gaseous MnMe(CO)⁻, quartet, anion of: carbonyl(methyl)manganese / B2GP-PLYP-D3(BJ)//ωB97X-D3(BJ) / spin-state splitting E_sextet − E_quartet (no ZPE) 0.23 eV
amorphous SiO2 with 4.1 OH per nm², reaction [C2H2N3]* + MoCl5 → Cl* + [C2H2N3]MoCl4 at a full inhibitor layer of 1,2,4-triazole (bound by triazole + OH* → C2H2N3* + H2O; 3.4 per nm²), 1.45 nm² cell, gas at 10 Pa / transition-state theory on rev-vdW-DF2//r²SCAN+rVV10 (remark: not checked against measurements; one patch of a glass that a learned potential made; the slab has a lower form; with estimated vibrations) / Arrhenius activation energy at 400 °C, relative to the adsorbed state 1.28 eV / decadic logarithm of the rate coefficient in s⁻¹ for reaction out of the adsorbed state at 400 °C 3.6 / log10 of the backward rate constant (s⁻¹) at 400 °C 10.3 / log10 of the probability of reaction per gas-surface collision at 400 °C -5.5
wurtzite GaN, V_{Ga}-mediated Sn_{Ga} diffusion, path: the lowest for long-range travel within one plane, charge -2 / r2SCAN (remark: a rival form or path lies close; not checked against measurements) / activation volume for migration (positive when the barrier increases with pressure) 1.2 Å³ / ∂Em/∂ε_biax in the (001) plane, tensile strain positive -34 meV/% / min. dE_m/dε over orientations (uniaxial stress ∥ [100], tensile ε > 0) -34 meV/% / maximum strain derivative of the migration barrier over orientations, uniaxial stress along [100] (tensile strain positive) 2 meV/%
the aqueous equilibrium [Ru(H2O)6]³⁺ + C2H3N4⁻ ⇌ [Ru(C2H4N4)(OH)(H2O)4]²⁺ + H2O, ligand, in any protonation state: 3-amino-1,2,4-triazole / r²SCAN-D4/SMD//B3LYP-D4 with no outer waters (remark: the same calculation in ωB97M-V/SMD missed its lab check; the method's mean absolute error on like measurements is 8.8 log units) / log10 of the stability constant at 25 °C 35.8
cyclo[C(C(CH)(CH3))CCHC(CH3)(O)CHCH](ads) + O(ads) → cyclo[C(C(C)(CH3))CCHC(CH3)(O)CHCH](ads) + OH(ads) on Ru(10-11) / harmonic transition-state theory on RPBE//rev-vdW-DF2 / log10 of the forward rate constant in s⁻¹ at 200 °C, per site at unit coverages -4.7 / log10 of the forward rate constant in s⁻¹ at 300 °C, per site at unit coverages -1.5 / log10 of the forward rate constant in s⁻¹ at 400 °C, per site at unit coverages 0.7 / log10 kb (s⁻¹ per site, unit coverages) at 300 °C 2.9
first transition state in the aqueous cleavage of the Si-H bond of Si(SiH3)(NH2)(OH)-H (a cluster model of silicon with nitrogen) by HF, 3 further explicit waters, etchant at 1 mol/L, associative path; at this point: Si-F forms and Si-O forms / ωB97M-V/SMD//B3LYP-D4 / bond order (Wiberg) of the Si–H linkage to the departing fragment 0.84 / q_IAO(central Si) 1.16 e / q_IAO(leaving H) -0.21 e
two-atom system of uncharged B and Sr in free space, lowest state found, head-on (180° c.m. scattering), c.m. energies / scalar-relativistic ωB97M-V (remark: not checked against measurements) / minimum interatomic separation R_min in a collision at 1 eV 1.944 Å / minimum interatomic separation R_min in a collision at 3 eV 1.730 Å / minimum interatomic separation R_min in a collision at 10 eV 1.368 Å / minimum interatomic separation R_min in a collision at 30 eV 1.087 Å / minimum interatomic separation R_min in a collision at 100 eV 0.816 Å / minimum interatomic separation R_min in a collision at 300 eV 0.576 Å
MoCl4 adsorbed on Si-terminated hexagonal MoSi2(10-11) / rev-vdW-DF2 (remark: this method missed its lab check on binding energies; the surface itself rearranges; some starts fell apart, so it may be short-lived) / ΔG of adsorption at 200 °C and a pressure of 10 Pa, harmonic adsorbate model -1.09 eV / ΔG of adsorption at 300 °C and a pressure of 10 Pa, harmonic adsorbate model -0.81 eV / ΔG of adsorption at 400 °C and a pressure of 10 Pa, harmonic adsorbate model -0.52 eV
•N≡Ga3 center near the interface of Si3N4 on GaN(1-100), 1.0 Å into the GaN from interface 2, total charge 0, reaction: N• + H2 → N-H + H / r²SCAN+rVV10 (remark: one path at one site in one model; not checked against measurements) / energy of the final state with respect to the neutral dangling bond plus free H2 -0.13 eV / E(separated products) − E(separated reactants) 0.03 eV
gaseous BCpCl2⁻, doublet, anion of: dichloro(cyclopentadienyl)borane / ωB97X-D3(BJ) / center-to-ligand d_min(B–C) 1.605 Å / largest B–C separation between centre and ligand 3.070 Å / center-to-ligand d_min(B–Cl) 1.841 Å / largest B–Cl separation between centre and ligand 1.863 Å / angle Cl-B-Cl 112 ° / smallest angle at B between Cl and a Cp ring centroid 101 °
isolated slab of 6 cation layers cleaved from bulk brookite TiO2 parallel to (001), 2 adsorbed HF per face per 50 Å² surface unit cell, indices based on a 9.2 × 5.4 × 5.1 Å unit cell / r²SCAN+rVV10 (remark: not checked against measurements) / average bond length d_avg between surface OH and its 2 coordinating cations 2.01 Å / average Bader charge on surface OH groups coordinated to 2 metal atoms -0.60 e
PtAl [P213, cubic], isolated 1.03 nm thick (110) slab, N = 18 atomic layers, both surfaces ending in Al, truncated 0.65 Å above the next Al/Pt plane, T = 300 K, J ∥ [001], atomic-sphere-projected weights / r2SCAN / G_layer/G_total (ballistic, layer 13 from the top, Al) 1.1 % / proportion of the total ballistic conductance G_bal on the Al and Pt atoms of plane 14 from the top 7.0 % / G_layer/G_total (ballistic, layer 15 from the top, Pt) 6.1 % / G_layer/G_total (ballistic, layer 16 from the top, Pt) 7.9 % / proportion of the total ballistic conductance G_bal on the Al and Pt atoms of plane 17 from the top 9.2 % / G_layer/G_total (ballistic, layer 18 from the top, Al) 2.0 %